Calculated properties

Task: estimate the harmonic transition-state theory on r2SCAN+rVV10//rev-vdW-DF2 result for the dissociation step *Rh(C2H5)(CO)2 → *Rh(CO)2 + *C2H5 on the (110) facet of RhAl terminated by both Al and Rh (remark: the same calculation in rev-vdW-DF2 missed its lab check on barriers).
Answer: 200 °C forward rate constant, log10(k/s⁻¹) 6.3, 300 °C forward rate constant, log10(k/s⁻¹) 7.5, 400 °C forward rate constant, log10(k/s⁻¹) 8.3 and log₁₀(k_−1/s⁻¹), reverse step, per site with θ = 1 for each reacting adsorbate, T = 300 °C 4.7

Task: estimate the harmonic transition-state theory on RPBE//rev-vdW-DF2 result for the reaction Al(CH3CH(CH2)CH3)3* + Ti(N(CH3)2)2Cl2* → Al(CH3CH(CH2)CH3)3Cl* + Ti(N(CH3)2)2Cl* on Al-terminated Al3Ti(110).
Answer: log₁₀(k1/s⁻¹), forward step, per site with θ = 1 for each adsorbed reactant, T = 200 °C 13.0, log₁₀(k1/s⁻¹), forward step, per site with θ = 1 for each adsorbed reactant, T = 300 °C 13.1, log₁₀(k1/s⁻¹), forward step, per site with θ = 1 for each adsorbed reactant, T = 400 °C 13.1 and log₁₀(k_−1/s⁻¹), reverse step, per site with θ = 1 for each reacting adsorbate, T = 300 °C 6.5

Q: What does harmonic transition-state theory on RPBE//rev-vdW-DF2 give for the splitting of adsorbed SiF4 into adsorbed SiF3 and one F adatom on the Si-terminated (112) face of tetragonal MoSi2 precovered with fluorine at an areal density of 14.5 atoms/nm² (1.24 nm² cell) (remark: the surface itself rearranges; the layer rearranges into a lower form than its reference; the layer has a lower arrangement that the search missed; counts from the reactant's rearranged layer; the top may be too high, as its layer is in a higher form than the reactant's; may include a further rebuilding of the surface; only an estimate, as no saddle converged)?
A: The 200 °C forward rate constant, log10(k/s⁻¹) is -34.0, the 300 °C forward rate constant, log10(k/s⁻¹) is -26.2 and the 400 °C forward rate constant, log10(k/s⁻¹) is -20.8.

Task: estimate the harmonic transition-state theory on optB88-vdW//rev-vdW-DF2 result for breakdown of CH2C(C)CCHCHC(C)CCHO already adsorbed on ruthenium (0001) into CCHCHC(C)CCHO* and CH2CC* (remark: the same calculation in rev-vdW-DF2 missed its lab check on barriers).
Answer: 200 °C forward rate constant, log10(k/s⁻¹) 6.4, 300 °C forward rate constant, log10(k/s⁻¹) 7.7, 400 °C forward rate constant, log10(k/s⁻¹) 8.6 and log₁₀(k_−1/s⁻¹), reverse step, per site with θ = 1 for each reacting adsorbate, T = 300 °C 4.2

Task: estimate the harmonic transition-state theory on optB88-vdW//rev-vdW-DF2 result for 1,3-CHD* → cyclo[CH2CHCHCHCHCH]* + H* on the W(110) surface (chd: 1,3-cyclohexadiene) (remark: the same calculation in rev-vdW-DF2 missed its lab check on barriers).
Answer: 200 °C forward rate constant, log10(k/s⁻¹) 11.7, 300 °C forward rate constant, log10(k/s⁻¹) 12.0, 400 °C forward rate constant, log10(k/s⁻¹) 12.2, log₁₀(k_−1/s⁻¹), reverse step, per site with θ = 1 for each reacting adsorbate, T = 300 °C 6.2 and log10 of the reactive uptake coefficient per gas-surface collision at T = 300 °C 0.0

Q: What does harmonic transition-state theory on rev-vdW-DF2 give for CH2CHC* decomposition to CHCHC* + H* over Mo/N-terminated β-Mo2N(001) (remark: this method missed its lab check on barriers; the program warned about an electronic state)?
A: The 200 °C forward rate constant, log10(k/s⁻¹) is -1.7, the 300 °C forward rate constant, log10(k/s⁻¹) is 1.0 and the 400 °C forward rate constant, log10(k/s⁻¹) is 2.8.

Task: estimate the harmonic transition-state theory on rev-vdW-DF2 result for Al(CH3) + H → Al + CH4 (all species adsorbed on Mo(110)) (remark: this method missed its lab check on barriers; only an estimate, as no saddle converged).
Answer: log₁₀(k1/s⁻¹), forward step, per site with θ = 1 for each adsorbed reactant, T = 200 °C -2.2, log₁₀(k1/s⁻¹), forward step, per site with θ = 1 for each adsorbed reactant, T = 300 °C 0.1, log₁₀(k1/s⁻¹), forward step, per site with θ = 1 for each adsorbed reactant, T = 400 °C 1.7 and log₁₀(k_−1/s⁻¹), reverse step, per site with θ = 1 for each reacting adsorbate, T = 300 °C 5.1

Q: What does harmonic transition-state theory on RPBE//rev-vdW-DF2 give for the reaction (EtCp)* → cyclo[C(CHCH3)CHCHCHCH]* + H* on Al/Ir-terminated IrAl(110)?
A: The 200 °C forward rate constant, log10(k/s⁻¹) is 9.8, the 300 °C forward rate constant, log10(k/s⁻¹) is 10.3, the 400 °C forward rate constant, log10(k/s⁻¹) is 10.6 and the log₁₀(k_−1/s⁻¹), reverse step, per site with θ = 1 for each reacting adsorbate, T = 300 °C is 6.7.

Task: estimate the harmonic transition-state theory on optB88-vdW//rev-vdW-DF2 result for the reaction Cu(acac)2* → Cu(CH3C(O)CHC(CH2)O)(acac)* + H* on Al-terminated θ-CuAl2(001) precovered with 15.9 Al per nm² (1.83 nm² cell, acac: acetylacetonate) (remark: the same calculation in rev-vdW-DF2 missed its lab check on clean surfaces' barriers; a bond is so stretched that an adsorbate may be little more than its pieces; an adsorbed state may be short-lived; it may split as it lands; may be too fast, as any rise to the separated fragments isn't counted).
Answer: 200 °C forward rate constant, log10(k/s⁻¹) 0.2, 300 °C forward rate constant, log10(k/s⁻¹) 2.2 and 400 °C forward rate constant, log10(k/s⁻¹) 3.7

Q: What does harmonic transition-state theory on rev-vdW-DF2 give for breakdown of Co(C2H4)Cl already adsorbed on cobalt (0001) into CoCl* and C2H4* (remark: this method missed its lab check on barriers)?
A: The 200 °C forward rate constant, log10(k/s⁻¹) is 8.9, the 300 °C forward rate constant, log10(k/s⁻¹) is 9.6, the 400 °C forward rate constant, log10(k/s⁻¹) is 10.1 and the log₁₀(k_−1/s⁻¹), reverse step, per site with θ = 1 for each reacting adsorbate, T = 300 °C is 11.6.

Task: estimate the harmonic transition-state theory on optB88-vdW//rev-vdW-DF2 result for the elementary step Ir(CH2CHCH2)* + H* → CH3CHCH2* + Ir* on IrSi(011) with Si termination (axis order b < a < c) (remark: the same calculation in rev-vdW-DF2 missed its lab check on barriers; the saddle is only one stage's, and another may be higher; the barrier may be far too high, as the path may not begin at the reactant's lowest pose; DFT didn't follow the whole path).
Answer: log₁₀(k1/s⁻¹), forward step, per site with θ = 1 for each adsorbed reactant, T = 200 °C -4.3, log₁₀(k1/s⁻¹), forward step, per site with θ = 1 for each adsorbed reactant, T = 300 °C -1.2, log₁₀(k1/s⁻¹), forward step, per site with θ = 1 for each adsorbed reactant, T = 400 °C 0.9 and log₁₀(k_−1/s⁻¹), reverse step, per site with θ = 1 for each reacting adsorbate, T = 300 °C 6.7

Q: What does harmonic transition-state theory on RPBE//rev-vdW-DF2 give for the reaction AlH2(CH3CH(CH3)O)* → AlH2* + CH3CH(CH3)O* on Al-terminated γ-TiAl(110)?
A: The 200 °C forward rate constant, log10(k/s⁻¹) is 5.6, the 300 °C forward rate constant, log10(k/s⁻¹) is 6.9, the 400 °C forward rate constant, log10(k/s⁻¹) is 7.7, the log₁₀(k_−1/s⁻¹), reverse step, per site with θ = 1 for each reacting adsorbate, T = 300 °C is 9.9 and the log10 of the reactive uptake coefficient per gas-surface collision at T = 300 °C is 0.0.

Q: What does harmonic transition-state theory on optB88-vdW//rev-vdW-DF2 give for the reaction CH2N* → HCN* + H* on Si-terminated Mo3Si(110) (remark: the same calculation in rev-vdW-DF2 missed its lab check on barriers)?
A: The 200 °C forward rate constant, log10(k/s⁻¹) is 1.4, the 300 °C forward rate constant, log10(k/s⁻¹) is 3.5, the 400 °C forward rate constant, log10(k/s⁻¹) is 4.9 and the log₁₀(k_−1/s⁻¹), reverse step, per site with θ = 1 for each reacting adsorbate, T = 300 °C is 8.9.

Q: What does harmonic transition-state theory on optB88-vdW//rev-vdW-DF2 give for the dissociation step *CoH(PF3)4 → *CoH(PF3)3 + *PF3 on the (100) facet of CoSi terminated by both Co and Si (remark: the same calculation in rev-vdW-DF2 missed its lab check on barriers; only an estimate, as no saddle converged)?
A: The 200 °C forward rate constant, log10(k/s⁻¹) is 6.1, the 300 °C forward rate constant, log10(k/s⁻¹) is 7.1, the 400 °C forward rate constant, log10(k/s⁻¹) is 7.7, the log₁₀(k_−1/s⁻¹), reverse step, per site with θ = 1 for each reacting adsorbate, T = 300 °C is -13.4 and the log10 of the reactive uptake coefficient per gas-surface collision at T = 300 °C is -2.3.

Task: estimate the harmonic transition-state theory on optB88-vdW//rev-vdW-DF2 result for hydrogen transfer from adsorbed SiH3OCH(CH2N(CH3)2)(CH3) to the Ni/Si-terminated NiSi(111) surface leaving adsorbed SiH2OCH(CH2N(CH3)2)(CH3) (remark: the same calculation in rev-vdW-DF2 missed its lab check on barriers; the saddle has no imaginary mode on a rigid slab; it probably has a faster way to split; DFT didn't follow the whole path).
Answer: 200 °C forward rate constant, log10(k/s⁻¹) 2.7, 300 °C forward rate constant, log10(k/s⁻¹) 4.4, 400 °C forward rate constant, log10(k/s⁻¹) 5.7, log₁₀(k_−1/s⁻¹), reverse step, per site with θ = 1 for each reacting adsorbate, T = 300 °C -3.1 and log10 of the reactive uptake coefficient per gas-surface collision at T = 300 °C -3.4

Q: What does harmonic transition-state theory on rev-vdW-DF2 give for the reaction N(CH3)2* → CH3NCH2* + H* on Si-terminated PtSi(011) (axes b < a < c) (remark: this method missed its lab check on barriers)?
A: The 200 °C forward rate constant, log10(k/s⁻¹) is 5.2, the 300 °C forward rate constant, log10(k/s⁻¹) is 6.4, the 400 °C forward rate constant, log10(k/s⁻¹) is 7.3 and the log₁₀(k_−1/s⁻¹), reverse step, per site with θ = 1 for each reacting adsorbate, T = 300 °C is 6.7.

Task: estimate the harmonic transition-state theory on RPBE//rev-vdW-DF2 result for CH3CHCHC* → CH2CHCHC* + H* on Rh(111).
Answer: 200 °C forward rate constant, log10(k/s⁻¹) 7.5, 300 °C forward rate constant, log10(k/s⁻¹) 8.4, 400 °C forward rate constant, log10(k/s⁻¹) 9.0 and log₁₀(k_−1/s⁻¹), reverse step, per site with θ = 1 for each reacting adsorbate, T = 300 °C 6.7

Task: estimate the harmonic transition-state theory on rev-vdW-DF2 result for the decomposition of chemisorbed or physisorbed CH3O to surface-bound HCHO and H on N/Ti-terminated TiN(100) (remark: this method missed its lab check on barriers).
Answer: 200 °C forward rate constant, log10(k/s⁻¹) -5.4, 300 °C forward rate constant, log10(k/s⁻¹) -2.5, 400 °C forward rate constant, log10(k/s⁻¹) -0.5 and log₁₀(k_−1/s⁻¹), reverse step, per site with θ = 1 for each reacting adsorbate, T = 300 °C 8.9

Task: estimate the harmonic transition-state theory on RPBE//rev-vdW-DF2 result for isomerization of the cyclic adsorbate cyclo[C(CHC)CCCHCH]* to ring-opened CCHCHC(C)CHC* on Ir(111) (remark: the saddle has no imaginary mode on a rigid slab; DFT didn't follow the whole path).
Answer: 200 °C forward rate constant, log10(k/s⁻¹) 10.6, 300 °C forward rate constant, log10(k/s⁻¹) 11.0, 400 °C forward rate constant, log10(k/s⁻¹) 11.3 and log10(k_rev/s⁻¹) at 300 °C 5.4

Task: estimate the harmonic transition-state theory on rev-vdW-DF2 result for the reaction Ru(acac)(CO)2* → Ru(CO)2* + acac* on Al-terminated RuAl(100) (acac: acetylacetonate) (remark: this method missed its lab check on barriers; an earlier saddle may be higher).
Answer: 200 °C forward rate constant, log10(k/s⁻¹) 10.9, 300 °C forward rate constant, log10(k/s⁻¹) 11.5, 400 °C forward rate constant, log10(k/s⁻¹) 11.8 and log₁₀(k_−1/s⁻¹), reverse step, per site with θ = 1 for each reacting adsorbate, T = 300 °C 9.3

Task: estimate the harmonic transition-state theory on r2SCAN+rVV10//rev-vdW-DF2 result for the reaction W((CH3)3CN)(N(CH3)2)2* → W((CH3)3CN)(N(CH3)2)* + N(CH3)2* on Si-terminated tetragonal WSi2(112) (remark: the same calculation in rev-vdW-DF2 missed its lab check on barriers; the barrier may be too low, as DFT didn't follow the whole path).
Answer: 200 °C forward rate constant, log10(k/s⁻¹) 11.3, 300 °C forward rate constant, log10(k/s⁻¹) 11.6, 400 °C forward rate constant, log10(k/s⁻¹) 11.8 and log₁₀(k_−1/s⁻¹), reverse step, per site with θ = 1 for each reacting adsorbate, T = 300 °C 4.3

Task: estimate the harmonic transition-state theory on RPBE//rev-vdW-DF2 result for the reaction CH3OH* → CH3* + OH* on Si-terminated CoSi2(111).
Answer: 200 °C forward rate constant, log10(k/s⁻¹) 4.0, 300 °C forward rate constant, log10(k/s⁻¹) 5.8, 400 °C forward rate constant, log10(k/s⁻¹) 7.1, log₁₀(k_−1/s⁻¹), reverse step, per site with θ = 1 for each reacting adsorbate, T = 300 °C -5.2 and log10 of the reactive uptake coefficient per gas-surface collision at T = 300 °C -10.3

Q: What does harmonic transition-state theory on RPBE//rev-vdW-DF2 give for the dissociation of adsorbed C2H5 into adsorbed C2H4 and adsorbed H on the Ru/Si-terminated (110) surface of CsCl-type RuSi?
A: The 200 °C forward rate constant, log10(k/s⁻¹) is 2.6, the 300 °C forward rate constant, log10(k/s⁻¹) is 4.3, the 400 °C forward rate constant, log10(k/s⁻¹) is 5.6 and the log₁₀(k_−1/s⁻¹), reverse step, per site with θ = 1 for each reacting adsorbate, T = 300 °C is 5.5.

Q: What does harmonic transition-state theory on r2SCAN+rVV10//rev-vdW-DF2 give for the reaction NbH3Cp2* → NbH2Cp2* + H* on Si-terminated NbSi2(10-12) (remark: the same calculation in rev-vdW-DF2 missed its lab check on barriers; the surface itself rearranges)?
A: The 200 °C forward rate constant, log10(k/s⁻¹) is 10.6, the 300 °C forward rate constant, log10(k/s⁻¹) is 10.9, the 400 °C forward rate constant, log10(k/s⁻¹) is 11.1, the log₁₀(k_−1/s⁻¹), reverse step, per site with θ = 1 for each reacting adsorbate, T = 300 °C is 0.7 and the log10 of the reactive uptake coefficient per gas-surface collision at T = 300 °C is 0.0.